* Y6Pd2O (P2_1/c): r²SCAN nearest neighbours (Y–O) 2.44 Å, nearest neighbours (Y–Pd) 2.82 Å